Relaxed structures from a DFT study of a Ge vacancy near the interface of SiO2 on Si0.5Ge0.5(001) strained to Si

They can include metastable forms and reference structures, such as a clean host or a free molecule. Learned potentials proposed many of the starting structures, and made any amorphous part.

A periodic cell (Ge43H6O69Si89, charge -3, net moment 1 μB), relaxed in r2SCAN:
207
Lattice="10.8886 0 0 0 10.8886 0 0.5626 0.159 30.5215" pbc="T T T"
O 2.854 8.141 0.134
O 8.374 2.643 0.26
Si 1.693 7.064 0.634
Si 4.405 4.127 0.672
Si 3.928 9.299 0.655
Si 1.33 1.246 0.764
Si 7.283 1.522 0.808
Si 7.523 7.341 0.781
Si 9.159 9.093 0.793
Si 9.446 3.744 0.887
Si 2.798 5.362 1.899
Si 8.329 5.481 2.019
Ge 0.148 8.212 2.015
Ge 5.622 8.207 1.952
Si 2.806 10.856 2.044
Ge 5.722 2.779 2.092
Si 8.279 10.803 2.166
Ge 0.083 2.582 2.252
Ge 4.206 6.748 3.325
Ge 4.213 1.369 3.404
Si 1.516 4.071 3.445
Si 7.038 4.141 3.504
Ge 9.714 6.765 3.481
Si 1.504 9.525 3.491
Si 6.868 9.529 3.514
Ge 9.623 1.194 3.664
Si 2.862 2.732 4.833
Si 2.85 8.1 4.792
Si 8.314 8.195 4.839
Si 8.344 2.764 4.911
Ge 5.558 5.421 4.852
Ge 0.25 5.466 4.938
Ge 5.528 10.876 4.918
Ge 0.108 10.667 5.059
Ge 6.988 6.8 6.244
Si 4.116 9.49 6.239
Ge 1.535 1.314 6.268
Ge 6.977 1.381 6.279
Si 4.158 4.1 6.25
Si 9.674 4.122 6.284
Ge 1.364 7.102 6.406
Si 9.692 9.203 6.469
Si 2.795 5.51 7.599
Ge 5.578 8.212 7.632
Si 8.333 10.792 7.638
Ge 0.16 2.749 7.663
Ge 5.584 2.797 7.68
Si 8.424 5.548 7.691
Si 2.743 10.731 7.707
Ge 9.977 7.27 8.661
Si 1.277 9.24 8.872
Ge 4.126 1.346 8.969
Si 1.529 4.136 9.036
Si 7.042 4.156 9.01
Ge 9.649 1.324 9.058
Ge 4.181 6.819 9.052
Si 6.941 9.558 9.065
Ge 10.97 5.548 10.293
Si 8.37 8.161 10.29
Si 2.87 2.769 10.411
Si 8.324 2.78 10.433
Ge 5.62 5.433 10.436
Si 2.808 8.267 10.386
Ge 11.079 10.771 10.397
Ge 5.526 10.924 10.421
Ge 1.541 1.355 11.796
Ge 6.923 1.424 11.832
Si 4.225 4.089 11.825
Si 9.698 4.148 11.785
Ge 1.545 6.785 11.779
Ge 7.044 6.853 11.793
Si 9.581 9.506 11.763
Si 4.152 9.584 11.814
Ge 10.964 8.139 13.145
Ge 5.605 8.27 13.139
Si 8.228 10.827 13.144
Ge 11.072 2.774 13.187
Si 2.909 5.434 13.211
Si 8.349 5.436 13.225
Ge 5.563 2.81 13.335
Si 2.857 10.91 13.283
Ge 9.619 1.288 14.454
Si 1.449 9.463 14.515
Si 1.595 4.092 14.61
Ge 4.275 6.883 14.569
Si 6.915 9.558 14.637
Si 7.03 4.168 14.689
Ge 9.649 6.803 14.705
Ge 4.169 1.412 14.79
Si 10.929 10.74 15.82
Si 8.373 2.678 15.927
Si 2.801 8.19 15.929
Ge 11.132 5.41 16.049
Si 8.273 8.248 16.045
Ge 5.817 5.726 16.069
Si 3.021 3.014 16.182
Ge 5.618 10.904 16.153
O 1.078 0.871 16.589
Si 10.079 3.632 17.204
Si 4.237 4.623 17.312
Si 1.837 6.595 17.349
Si 3.981 9.608 17.339
Si 9.437 9.767 17.327
Si 7.323 1.181 17.386
Si 0.801 2.027 17.682
O 2.296 2.673 17.688
Ge 6.948 7.19 17.741
O 3.078 5.655 17.891
O 8.419 10.945 17.905
H 3.082 10.543 18.077
O 5.021 3.995 18.613
H 9.667 4.009 18.572
O 6.825 2.022 18.713
O 1.125 7.214 18.693
O 10.005 8.985 18.678
Si 5.35 8.551 18.859
O 11.229 1.261 19.045
Si 6.33 3.421 19.35
O 7.554 4.493 19.433
Si 10.649 7.683 19.401
O 9.606 6.43 19.466
Si 8.015 6.055 19.626
O 5.95 9.842 19.729
O 4.781 7.533 20.047
Si 10.928 1.259 20.616
O 5.853 3.122 20.861
O 11.066 8.145 20.907
O 9.339 1.196 20.994
O 0.666 2.614 21.212
O 7.767 6.344 21.238
Si 5.651 10.413 21.209
O 0.703 10.794 21.237
O 4.656 0.795 21.279
O 3.266 2.974 21.517
Si 4.594 7.679 21.645
Si 4.733 2.354 21.716
O 7.042 10.913 21.845
O 1.61 4.978 21.913
Si 10.938 9.442 21.853
O 3.07 7.277 22.018
Si 8.603 0.257 22.099
Si 1.796 3.357 22.078
O 4.95 9.212 22.061
O 9.354 9.711 22.105
O 5.55 6.691 22.494
Si 7.05 6.122 22.673
Si 2.35 6.083 22.832
O 7.015 4.558 23.134
O 5.231 2.535 23.253
O 0.78 9.17 23.262
O 8.758 0.941 23.55
O 1.551 2.847 23.59
O 3.481 5.248 23.635
O 1.344 6.703 23.928
O 7.754 6.957 23.876
Si 6.228 3.502 24.09
H 2.006 3.262 24.331
Si 0.684 8.083 24.448
O 10.044 7.774 24.793
O 7.23 2.556 24.931
Si 8.115 1.2 25.002
O 5.364 4.359 25.158
Si 3.941 5.114 25.171
Si 8.609 7.219 25.227
O 7.209 10.801 25.437
O 1.423 8.648 25.747
O 2.775 4.199 25.835
O 4.068 6.573 25.833
O 9.354 1.443 26.007
O 8.767 5.819 26.036
O 7.96 8.362 26.182
O 5.447 8.833 26.222
Si 6.893 9.557 26.447
H 2.86 10.611 26.411
O 0.793 2.673 26.67
Si 4.562 7.66 26.936
Si 2.161 9.44 26.953
Si 2.066 3.552 27.147
Si 10.185 2.225 27.153
O 9.382 3.602 27.475
Si 9.002 5.183 27.517
O 3.258 8.389 27.56
O 3.16 2.605 27.854
O 5.306 4.16 27.916
O 6.932 10.172 27.942
O 5.437 6.835 28.023
O 1.066 9.93 28.03
O 1.645 4.764 28.108
O 5.425 1.45 28.246
O 10.218 6.01 28.216
O 7.619 5.345 28.323
O 10.359 1.168 28.363
Si 4.613 2.817 28.542
Si 6.039 5.444 28.621
Si 6.17 0.226 29.035
Si 0.604 5.505 29.109
Si 11.044 10.762 29.095
O 9.939 9.765 29.725
O 1.419 6.704 29.806
O 5.084 10.207 29.815
H 7.797 7.282 29.862
O 7.257 0.904 30
O 4.485 3.115 30.117
O 10.923 4.416 30.137
O 5.767 5.373 30.21
O 1.052 0.36 30.323
H 2.464 2.365 30.338

A periodic cell (Ge43H6O69Si89, charge -2), relaxed in r2SCAN:
207
Lattice="10.8886 0 0 0 10.8886 0 0.5626 0.159 30.5215" pbc="T T T"
O 2.864 8.167 0.146
O 8.376 2.673 0.268
Si 1.695 7.093 0.624
Si 1.326 1.257 0.736
Si 4.403 4.152 0.661
Si 3.939 9.324 0.654
Si 7.284 1.547 0.795
Si 7.513 7.355 0.787
Si 9.152 9.109 0.778
Si 9.446 3.782 0.874
Si 2.802 5.398 1.897
Si 8.322 5.503 2.029
Ge 0.149 8.248 2.007
Ge 5.625 8.23 1.968
Si 2.818 10.891 2.029
Ge 5.721 2.806 2.082
Si 8.283 10.824 2.145
Ge 0.097 2.623 2.215
Ge 4.209 6.772 3.339
Ge 4.218 1.397 3.402
Si 1.531 4.085 3.428
Si 7.025 4.165 3.508
Ge 9.722 6.8 3.468
Si 1.496 9.587 3.476
Si 6.88 9.559 3.514
Ge 9.617 1.252 3.608
Si 2.884 2.774 4.838
Si 2.882 8.197 4.768
Si 8.312 8.208 4.833
Si 8.319 2.76 4.892
Ge 0.18 5.404 4.895
Ge 5.561 5.443 4.875
Ge 5.538 10.906 4.909
Ge 0.157 10.833 5.013
Ge 1.583 6.849 6.24
Ge 1.537 1.448 6.328
Ge 6.964 1.395 6.299
Si 4.19 4.093 6.283
Si 9.656 4.062 6.288
Ge 6.983 6.842 6.261
Si 4.151 9.534 6.259
Si 9.623 9.473 6.337
Ge 5.579 2.78 7.708
Si 2.859 5.447 7.684
Si 8.319 5.42 7.652
Ge 10.998 8.086 7.726
Ge 5.586 8.231 7.667
Si 2.816 10.856 7.687
Si 8.324 10.889 7.701
Ge 0.199 2.898 7.802
Ge 4.122 1.413 9.062
Ge 9.656 1.414 9.114
Si 7.011 4.092 9.091
Ge 4.205 6.834 9.086
Si 1.508 9.473 9.086
Si 7.005 9.513 9.08
Si 1.366 4.501 9.247
Ge 9.891 6.407 9.16
Si 8.416 8.023 10.379
Si 2.769 2.888 10.467
Ge 5.604 5.415 10.48
Si 2.766 8.09 10.527
Ge 11.031 10.838 10.483
Ge 5.552 10.89 10.48
Si 8.402 2.866 10.556
Ge 1.337 6.328 11.578
Si 9.861 4.362 11.732
Ge 6.979 1.409 11.85
Si 9.632 9.411 11.803
Si 4.128 9.533 11.825
Ge 1.541 1.39 11.861
Si 4.228 4.065 11.894
Ge 7.029 6.791 11.881
Ge 11.018 7.947 13.082
Ge 11.021 2.814 13.197
Si 2.887 5.42 13.232
Ge 5.581 8.242 13.174
Si 8.252 10.766 13.151
Si 8.366 5.348 13.259
Si 2.85 10.872 13.3
Ge 5.587 2.752 13.355
Ge 9.635 1.253 14.452
Si 1.439 9.361 14.473
Si 1.606 4.05 14.636
Ge 4.262 6.837 14.597
Si 6.919 9.522 14.646
Si 7.026 4.126 14.726
Ge 9.641 6.754 14.718
Ge 4.174 1.371 14.798
Si 10.931 10.67 15.793
Si 8.379 2.626 15.936
Si 2.797 8.153 15.945
Ge 11.13 5.363 16.071
Ge 5.809 5.689 16.095
Si 8.267 8.205 16.051
Si 3.028 2.967 16.2
Ge 5.625 10.869 16.161
O 1.099 0.777 16.571
Si 10.098 3.56 17.21
Si 4.234 4.58 17.338
Si 3.983 9.578 17.342
Si 9.438 9.723 17.326
Si 7.332 1.143 17.398
Si 1.834 6.551 17.371
Si 0.818 1.936 17.666
O 2.313 2.581 17.693
Ge 6.949 7.154 17.755
O 3.068 5.604 17.913
O 8.428 10.905 17.906
H 3.098 10.526 18.078
H 9.687 3.912 18.587
O 5.027 3.957 18.632
O 6.832 1.986 18.719
O 1.134 7.184 18.712
O 10.009 8.941 18.671
Si 5.353 8.527 18.865
O 11.235 1.182 19.032
Si 6.343 3.386 19.362
O 7.568 4.458 19.433
Si 10.653 7.65 19.413
O 9.616 6.391 19.47
Si 8.026 6.019 19.633
O 5.95 9.822 19.729
O 4.772 7.514 20.044
Si 10.944 1.221 20.606
O 5.878 3.09 20.876
O 11.056 8.121 20.92
O 9.355 1.169 20.99
O 0.692 2.584 21.174
O 7.769 6.319 21.24
Si 5.659 10.39 21.215
O 0.718 10.765 21.248
O 4.666 0.774 21.293
O 3.284 2.962 21.518
Si 4.588 7.66 21.643
Si 4.745 2.332 21.727
O 7.056 10.885 21.844
O 1.612 4.955 21.905
Si 10.947 9.42 21.867
O 3.062 7.263 22.017
Si 8.613 0.243 22.103
Si 1.804 3.334 22.058
O 4.957 9.188 22.063
O 9.369 9.7 22.137
O 5.541 6.663 22.484
Si 7.043 6.105 22.67
Si 2.347 6.062 22.825
O 7.017 4.546 23.142
O 5.236 2.519 23.267
O 0.797 9.143 23.274
O 8.757 0.954 23.545
O 1.545 2.82 23.57
O 3.485 5.234 23.628
O 1.347 6.673 23.935
O 7.73 6.954 23.878
Si 6.229 3.494 24.098
H 2 3.239 24.308
Si 0.681 8.051 24.451
O 10.036 7.745 24.777
Si 8.122 1.207 24.999
O 7.233 2.559 24.951
O 5.362 4.353 25.166
Si 3.945 5.116 25.161
Si 8.597 7.213 25.217
O 7.222 10.804 25.438
O 2.774 4.216 25.839
O 4.077 6.578 25.825
O 1.391 8.606 25.775
O 9.36 1.448 26.013
O 8.745 5.813 26.036
O 7.966 8.361 26.184
O 5.453 8.843 26.221
Si 6.902 9.56 26.439
H 2.835 10.594 26.369
O 0.793 2.691 26.681
Si 4.568 7.666 26.923
Si 2.154 9.427 26.94
Si 2.068 3.571 27.144
Si 10.186 2.235 27.153
O 9.384 3.61 27.494
Si 9.001 5.191 27.513
O 3.266 8.395 27.557
O 3.161 2.623 27.858
O 5.321 4.168 27.928
O 6.937 10.18 27.94
O 5.442 6.846 28.021
O 1.089 9.939 28.046
O 1.658 4.78 28.12
O 10.222 6.032 28.198
O 5.421 1.463 28.262
O 7.633 5.361 28.349
O 10.369 1.179 28.371
Si 4.611 2.834 28.543
Si 6.048 5.46 28.618
Si 6.183 0.239 29.024
Si 0.607 5.537 29.091
Si 11.046 10.765 29.088
O 9.937 9.761 29.714
O 1.416 6.737 29.807
O 5.109 10.222 29.829
H 7.777 7.29 29.873
O 7.27 0.923 29.992
O 4.467 3.14 30.122
O 10.916 4.467 30.137
O 5.766 5.398 30.213
H 2.453 2.347 30.281
O 1.018 0.349 30.358

A periodic cell (Ge43H6O69Si89, charge -1, net moment 1 μB), relaxed in r2SCAN:
207
Lattice="10.8886 0 0 0 10.8886 0 0.5626 0.159 30.5215" pbc="T T T"
O 2.85 8.171 0.155
O 8.358 2.678 0.275
Si 1.68 7.096 0.62
Si 1.31 1.256 0.735
Si 4.39 4.152 0.655
Si 3.926 9.329 0.653
Si 7.268 1.548 0.794
Si 7.496 7.355 0.789
Si 9.136 9.111 0.775
Si 9.426 3.788 0.879
Si 2.787 5.399 1.893
Si 8.295 5.504 2.041
Ge 0.133 8.249 2.005
Ge 5.609 8.232 1.968
Si 2.801 10.894 2.033
Ge 5.704 2.808 2.083
Si 8.269 10.826 2.143
Ge 0.081 2.627 2.212
Ge 4.187 6.775 3.335
Ge 4.2 1.405 3.402
Si 1.514 4.088 3.423
Si 6.992 4.169 3.52
Ge 9.707 6.8 3.464
Si 1.477 9.588 3.476
Si 6.865 9.562 3.508
Ge 9.598 1.259 3.604
Si 2.862 2.78 4.84
Si 2.865 8.198 4.769
Si 8.297 8.206 4.822
Si 8.303 2.766 4.89
Ge 0.164 5.404 4.892
Ge 5.517 5.446 4.888
Ge 5.522 10.91 4.901
Ge 0.138 10.841 5.01
Ge 1.563 6.848 6.241
Ge 6.962 6.843 6.244
Si 4.137 9.539 6.25
Ge 6.943 1.402 6.288
Ge 1.518 1.454 6.327
Si 4.137 4.104 6.31
Si 9.644 4.065 6.287
Si 9.601 9.476 6.323
Si 8.303 5.431 7.634
Ge 5.578 8.237 7.649
Ge 5.556 2.787 7.695
Si 2.804 5.465 7.736
Ge 10.993 8.109 7.712
Si 2.808 10.866 7.677
Si 8.299 10.885 7.681
Ge 0.186 2.908 7.811
Ge 4.112 1.42 9.055
Ge 9.659 1.383 9.081
Si 6.991 4.102 9.065
Ge 9.86 6.447 9.125
Ge 4.216 6.839 9.08
Si 1.507 9.485 9.077
Si 6.99 9.517 9.068
Si 1.32 4.487 9.332
Si 8.406 8.038 10.363
Si 8.34 2.788 10.484
Si 2.774 2.882 10.483
Ge 5.603 5.412 10.479
Si 2.812 8.137 10.504
Ge 11.03 10.835 10.48
Ge 5.543 10.895 10.463
Ge 1.462 6.397 11.566
Si 9.721 4.144 11.83
Si 9.641 9.4 11.79
Si 4.154 9.544 11.841
Ge 1.567 1.359 11.856
Ge 6.963 1.379 11.863
Si 4.244 4.057 11.897
Ge 7.029 6.801 11.863
Ge 11.035 7.938 13.062
Si 8.269 10.752 13.145
Ge 11.087 2.767 13.232
Si 2.931 5.433 13.236
Ge 5.599 8.239 13.181
Si 8.359 5.391 13.269
Si 2.869 10.863 13.312
Ge 5.595 2.747 13.36
Ge 9.635 1.238 14.457
Si 1.458 9.347 14.467
Si 1.635 4.074 14.638
Ge 4.293 6.839 14.614
Si 7.038 4.117 14.728
Ge 9.675 6.754 14.722
Si 6.937 9.519 14.653
Ge 4.188 1.365 14.808
Si 10.95 10.662 15.791
Si 8.396 2.624 15.936
Si 2.815 8.149 15.949
Ge 11.148 5.358 16.08
Ge 5.838 5.689 16.105
Si 8.285 8.199 16.05
Si 3.045 2.967 16.199
Ge 5.638 10.861 16.167
O 1.116 0.778 16.556
Si 10.115 3.553 17.211
Si 4.258 4.573 17.342
Si 3.995 9.575 17.347
Si 9.457 9.716 17.327
Si 7.346 1.137 17.4
Si 1.854 6.55 17.378
Si 0.832 1.927 17.668
O 2.324 2.581 17.683
Ge 6.972 7.152 17.763
O 3.092 5.602 17.904
O 8.444 10.898 17.894
H 3.108 10.53 18.071
O 5.049 3.946 18.628
H 9.696 3.912 18.582
O 6.854 1.984 18.715
O 1.152 7.178 18.714
O 10.034 8.933 18.66
Si 5.367 8.528 18.872
O 0.354 1.169 19.023
Si 6.365 3.382 19.367
O 7.589 4.455 19.419
Si 10.673 7.647 19.422
O 9.634 6.39 19.47
Si 8.047 6.013 19.643
O 5.96 9.83 19.718
O 4.792 7.511 20.043
Si 10.962 1.224 20.605
O 5.902 3.088 20.878
O 11.072 8.128 20.92
O 9.374 1.182 20.992
O 0.721 2.593 21.141
O 7.778 6.311 21.24
Si 5.669 10.4 21.208
O 0.734 10.768 21.245
O 4.674 0.781 21.279
O 3.306 2.981 21.499
Si 4.6 7.663 21.645
Si 4.757 2.337 21.724
O 7.068 10.901 21.824
O 1.623 4.964 21.898
Si 10.957 9.427 21.87
Si 1.823 3.343 22.044
O 3.074 7.268 22.012
Si 8.624 0.253 22.101
O 4.971 9.194 22.051
O 9.375 9.707 22.12
O 5.555 6.671 22.485
Si 7.054 6.106 22.678
Si 2.356 6.07 22.825
O 7.019 4.549 23.15
O 5.241 2.52 23.264
O 0.793 9.15 23.28
O 8.759 0.951 23.547
O 1.559 2.813 23.547
O 3.49 5.239 23.63
O 1.354 6.683 23.93
O 7.751 6.959 23.872
Si 6.229 3.494 24.104
H 1.997 3.231 24.296
Si 0.687 8.056 24.458
O 10.048 7.743 24.801
Si 8.12 1.204 25.001
O 7.234 2.557 24.954
O 5.357 4.348 25.171
Si 3.942 5.116 25.166
Si 8.603 7.214 25.224
O 7.218 10.802 25.438
O 2.765 4.221 25.841
O 4.076 6.576 25.833
O 1.407 8.618 25.774
O 9.355 1.442 26.019
O 8.733 5.81 26.039
O 7.964 8.361 26.186
O 5.449 8.842 26.223
Si 6.898 9.559 26.439
H 2.84 10.607 26.396
O 0.786 2.691 26.677
Si 4.565 7.667 26.928
Si 2.158 9.432 26.951
Si 2.059 3.571 27.144
Si 10.181 2.234 27.154
O 9.379 3.607 27.5
Si 8.992 5.188 27.514
O 3.266 8.396 27.569
O 3.151 2.622 27.858
O 5.311 4.17 27.933
O 6.929 10.179 27.942
O 5.44 6.849 28.029
O 1.646 4.77 28.133
O 1.085 9.931 28.057
O 10.213 6.032 28.198
O 5.413 1.465 28.264
O 10.369 1.181 28.377
O 7.628 5.357 28.358
Si 4.601 2.835 28.541
Si 6.042 5.461 28.619
Si 6.173 0.239 29.021
Si 0.594 5.539 29.091
Si 11.037 10.762 29.088
O 9.923 9.761 29.715
O 1.405 6.741 29.806
O 5.099 10.226 29.834
H 7.762 7.282 29.878
O 7.256 0.921 29.999
O 4.454 3.138 30.124
O 10.898 4.488 30.155
O 5.758 5.398 30.218
H 2.44 2.344 30.281
O 1.001 0.341 30.37

A periodic cell (Ge43H6O69Si89, charge -1, net moment 1 μB), relaxed in r2SCAN:
207
Lattice="10.8886 0 0 0 10.8886 0 0.5626 0.159 30.5215" pbc="T T T"
O 2.874 8.15 0.143
O 8.385 2.643 0.251
Si 4.412 4.133 0.641
Si 1.703 7.074 0.605
Si 3.944 9.317 0.631
Si 1.322 1.268 0.712
Si 7.289 1.526 0.782
Si 7.498 7.351 0.764
Si 9.15 9.1 0.763
Si 9.447 3.761 0.851
Si 2.817 5.38 1.885
Si 2.829 0.013 1.984
Si 8.304 5.481 1.979
Ge 0.148 8.223 1.975
Ge 5.623 8.23 1.966
Ge 5.728 2.788 2.067
Si 8.284 10.813 2.148
Ge 0.096 2.616 2.213
Ge 4.213 6.755 3.326
Ge 4.229 1.384 3.382
Si 1.542 4.075 3.413
Ge 9.708 6.758 3.41
Si 1.518 9.572 3.406
Si 7.029 4.151 3.485
Si 6.885 9.549 3.515
Ge 9.619 1.243 3.612
Si 2.846 8.163 4.745
Si 2.881 2.751 4.821
Si 8.347 8.176 4.805
Si 8.334 2.773 4.901
Ge 0.205 5.433 4.869
Ge 5.577 5.443 4.854
Ge 5.528 10.883 4.91
Ge 0.154 10.745 4.963
Si 4.153 4.139 6.235
Ge 7.015 6.823 6.246
Si 4.12 9.495 6.233
Ge 1.548 1.341 6.253
Ge 7.001 1.352 6.271
Si 9.68 4.118 6.277
Ge 1.309 7.095 6.261
Si 9.825 9.221 6.321
Si 2.747 5.558 7.619
Ge 5.583 8.217 7.628
Si 8.412 10.74 7.641
Ge 0.164 2.75 7.66
Ge 5.587 2.795 7.679
Si 8.46 5.565 7.684
Si 2.728 10.73 7.683
Ge 9.978 7.197 8.857
Ge 4.126 1.336 8.98
Si 1.523 4.135 9.039
Si 7.053 4.168 9.018
Si 1.292 9.284 8.999
Ge 9.651 1.333 9.056
Ge 4.183 6.829 9.05
Si 6.967 9.543 9.055
Si 2.873 2.768 10.417
Si 8.314 2.773 10.441
Ge 5.613 5.43 10.44
Ge 10.994 5.497 10.379
Si 2.821 8.222 10.443
Si 8.348 8.166 10.363
Ge 5.548 10.916 10.417
Ge 11.034 10.801 10.456
Ge 1.556 1.359 11.817
Ge 6.916 1.423 11.845
Si 4.228 4.083 11.836
Si 9.675 4.12 11.825
Ge 1.548 6.768 11.841
Ge 7.024 6.834 11.83
Si 9.571 9.506 11.819
Si 4.163 9.589 11.824
Ge 11.068 2.756 13.212
Si 2.922 5.415 13.245
Ge 10.962 8.132 13.185
Ge 5.593 8.263 13.163
Si 8.212 10.834 13.173
Si 8.341 5.428 13.257
Si 2.867 10.907 13.298
Ge 5.564 2.808 13.351
Ge 9.607 1.287 14.479
Si 1.457 9.463 14.532
Si 1.594 4.077 14.63
Ge 4.276 6.873 14.598
Si 7.024 4.165 14.719
Ge 9.644 6.794 14.733
Si 6.905 9.555 14.656
Ge 4.173 1.409 14.804
Si 10.932 10.744 15.832
Si 2.804 8.187 15.945
Si 8.375 2.681 15.954
Ge 11.132 5.397 16.064
Ge 5.818 5.727 16.096
Si 8.266 8.247 16.059
Si 3.022 3.004 16.201
Ge 5.612 10.9 16.17
O 1.081 0.892 16.569
Si 10.084 3.627 17.232
Si 4.237 4.614 17.332
Si 9.44 9.767 17.341
Si 7.319 1.179 17.404
Si 1.836 6.59 17.363
Si 3.976 9.609 17.354
Si 0.807 2.017 17.7
O 2.303 2.663 17.7
Ge 6.948 7.193 17.757
O 3.075 5.648 17.892
O 8.416 10.942 17.902
H 3.063 10.551 18.062
O 5.022 3.985 18.619
H 9.673 4.018 18.593
O 6.819 2.017 18.72
O 1.12 7.215 18.692
O 10.008 8.978 18.674
Si 5.347 8.558 18.876
O 11.229 1.224 19.037
Si 6.331 3.418 19.367
O 7.556 4.49 19.415
Si 10.65 7.682 19.417
O 9.606 6.429 19.457
Si 8.021 6.045 19.636
O 5.952 9.851 19.725
O 4.779 7.532 20.043
Si 10.939 1.249 20.618
O 5.861 3.128 20.874
O 11.066 8.147 20.914
O 9.349 1.189 20.987
O 0.683 2.616 21.174
O 7.764 6.339 21.233
Si 5.658 10.417 21.216
O 0.718 10.789 21.242
O 4.667 0.801 21.277
O 3.274 2.979 21.515
Si 4.59 7.679 21.647
Si 4.736 2.356 21.728
O 7.055 10.906 21.84
O 1.611 4.98 21.902
Si 10.951 9.444 21.869
O 3.066 7.279 22.009
Si 8.613 0.259 22.103
Si 1.798 3.36 22.064
O 4.953 9.212 22.054
O 9.369 9.716 22.121
O 5.548 6.688 22.485
Si 7.046 6.118 22.673
Si 2.353 6.081 22.826
O 7.016 4.557 23.131
O 5.234 2.533 23.263
O 0.801 9.165 23.271
O 8.764 0.962 23.544
O 1.536 2.842 23.57
O 3.492 5.247 23.619
O 1.36 6.697 23.936
O 7.748 6.96 23.869
Si 6.233 3.505 24.095
H 1.99 3.252 24.314
Si 0.691 8.073 24.453
O 10.047 7.761 24.776
O 7.235 2.564 24.943
Si 8.119 1.208 24.997
O 5.369 4.368 25.161
Si 3.946 5.12 25.155
Si 8.612 7.218 25.213
O 7.215 10.803 25.42
O 2.778 4.204 25.82
O 4.067 6.577 25.827
O 1.404 8.634 25.77
O 9.353 1.44 26.014
O 8.762 5.816 26.027
O 7.971 8.362 26.174
O 5.455 8.837 26.216
Si 6.904 9.558 26.424
H 2.851 10.611 26.395
O 0.798 2.673 26.66
Si 4.568 7.664 26.922
Si 2.166 9.438 26.948
Si 10.19 2.23 27.143
Si 2.073 3.552 27.123
O 9.396 3.609 27.482
Si 9.009 5.189 27.503
O 3.271 8.397 27.561
O 3.169 2.608 27.837
O 5.326 4.157 27.918
O 6.953 10.177 27.923
O 5.442 6.838 28.016
O 1.66 4.759 28.101
O 1.094 9.935 28.055
O 10.228 6.024 28.201
O 5.43 1.453 28.253
O 7.638 5.357 28.335
O 10.374 1.181 28.367
Si 4.616 2.822 28.527
Si 6.053 5.451 28.603
Si 6.19 0.224 29.006
Si 0.616 5.515 29.076
Si 11.042 10.765 29.084
O 9.926 9.765 29.706
O 1.439 6.707 29.791
O 5.119 10.194 29.801
H 7.746 7.309 29.851
O 7.268 0.898 29.993
O 4.465 3.123 30.109
O 10.931 4.444 30.128
H 2.414 2.369 30.246
O 5.776 5.38 30.202
O 1.003 0.346 30.365
